Calculated properties

Al₁₀MoW (#149), Ga_Al (site 5 of 5), 1 in 30 | DFT (PBEsol) | unit-cell parameter a: 4.881 angstrom | length of lattice vector c: 8.815 angstrom | ⟨dNN⟩ (dopant site, 12-fold coordination): 2.777 angstrom | ΔV_atom/V_atom: -0.045 %
Si3H (P-3m1), sheet, 1 layer | DFT-LDA | cleavage energy: 0.1 J/m2
beta1-NiZn | DFT (r2SCAN) | unit-cell parameter a: 2.699 angstrom | length of lattice vector c: 3.186 angstrom | density ρ: 8.880 g/cc | ⟨dNN⟩: 2.486 angstrom | shortest interatomic distance d_min: 2.486 angstrom [measured: a = 2.747, c = 3.19 Å (β1, CuAu (L1_0) type, at 50 at.% Ni, X-ray diffraction)]
Ge7Sn3 (Imm2) | PW91 | computed electronic band gap: 0.0 eV
Mg10ZnCdO12 (P-1) | PBE+D3 | computed electronic band gap: 2.9 eV
LaMnSi2 (Cmcm), (001) surface, 4.0 Å film | DFT (PBEsol) | surface formation energy: 1.6 J/m2
tellurium (Te), slab cut parallel to the (0001) plane, about 14 Å thick, with Se for the outermost Te | DFT (PBEsol) | electronic DOS in a window of about ±0.2 eV centered on the Fermi energy: 0.384 states/eV per atom
PdNiGaAl (P4mm), (110) surface, 4.2 Å film | DFT (PBE) | electronic DOS in a window of about ±0.2 eV centered on the Fermi energy: 0.585 states/eV per atom
Pb₇S₆Se (#12) | PET-OMAD-S (machine-learned potential) | Hill shear modulus: 24.89 GPa | Hill-averaged Young's modulus: 64.50 GPa | Poisson's ratio (Hill): 0.296 | longitudinal sound velocity vl (polycrystalline): 3.312 km/s | polycrystalline shear wave velocity: 1.784 km/s | θD^el: 199.8 K
barium manganese arsenide (BaMn₂As₂) (#139), Si_As, 1 in 10 | DFT (PBE) (remark: not the ground state) | electronic DOS in a window of about ±0.4 eV centered on the Fermi energy: 0.719 states/eV per atom | spin polarization near the Fermi level: -20.77 % | net μ_spin per cell: 19.77 Bohr magnetons | maximum spin magnetic moment on a single atom: 2.134 Bohr magnetons
Mn2AlB2 MAB phase (Cmmm), Mo substituting for Mn, 25% Mo | WC | electronic DOS in a window of about ±0.4 eV centered on the Fermi energy: 0.582 states/eV per atom | spin polarization near the Fermi level: 22.32 % | net μ_spin per cell: 0.926 Bohr magnetons | maximum spin magnetic moment on a single atom: 0.538 Bohr magnetons
(110)-oriented alpha-caesium chloride surface, 14.1 Å film | DFT-LDA | electron affinity: 1.1 eV
thallium arsenic selenide (Tl₃AsSe₃) (#160), (112̄0) facet, 14.6 Å film | revPBE | electron affinity: 3.4 eV
fluorite-type AuIn₂ | DFT (PBEsol) | electronic DOS in a window of about ±0.4 eV centered on the Fermi energy: 0.340 states/eV per atom
stannite copper zinc tin sulfide, neutral Cu_Sn, 32-atom cell, from the pure elements | BLYP+D3 (remark: doubtful: it includes the strain energy of another functional's geometry) | formation energy E_f: 1.2 eV
Hf3ZrS5Se3 (Pm), sheet, 2 layers | r2SCAN+D3(BJ) | ionization potential: 6.2 eV
4H-tin(IV) sulfide, 2D sheet, 3 layers | DFT-LDA | me*: 0.34 m0
zirconium(IV) telluride (ZrTe₂) (#164), 2D sheet, 1 layer | DFT-LDA | electronic DOS in a window of about ±0.2 eV centered on the Fermi energy: 0.354 states/eV per atom
ClFe₂P, Si_P in a sheet, 11.1% Si | DFT-LDA | electronic DOS in a window of about ±0.4 eV centered on the Fermi energy: 0.880 states/eV per atom | spin polarization near the Fermi level: -15.98 %
3C-SiC (F-43m), (110) surface, 6.2 Å film, hydrogen-capped | HSE06@PBE | ionization potential: 5.8 eV
(001)-oriented Cu₂NiSn surface (#63), 4.3 Å film | RPBE | electron work function: 4.3 eV
sulphur (S) (#65), (001) facet, 10.3 Å film | DFT (r2SCAN) | electron work function: 6.2 eV [measured: S (Fddd): work function 5.4 eV]
GeO₇Sc₂Si (#8) | SevenNet-0 (machine-learned potential) | θD^el: 568.0 K
Ba₃Cs₄Na₅ (#38) | DFT (PBEsol) | electronic DOS in a window of about ±0.4 eV centered on the Fermi energy: 0.916 states/eV per atom | formation energy referenced to the P63/mmc phases of CsBa₂ and CsNa₂: 27.77 meV per atom